Q: What does PBEsol+DMFT give for Ti$_{2}$ZrMoS$_{8}$ (P2/m, #10)?
A: The maximum PM-phase persistent d-shell moment is 0.767 μB, the max. d-shell μ$_{inst}$ is 1.945 μB and the quasiparticle mass enhancement 1/Z is 1.553.

Q: What does AM05 give for AgAlO$_{2}$ (P6$_{3}$/mmc, #194) ([0001]–[11$\bar{2}$0] shear strain: +2.25%)?
A: The electron effective mass is 0.48 m0.

Task: estimate the GGA-PBEsol result for Fe3Rh2 (P4/mmm).
Answer: formation energy per atom 0.0 eV atom⁻¹

Task: estimate the GGA-PBEsol result for InScSe$_{2}$ (C2/m, #12) (remark: doubtful: it relaxed to a cell whose proportions differ from the given one's by over 8%).
Answer: formation energy per atom -1.1 eV atom⁻¹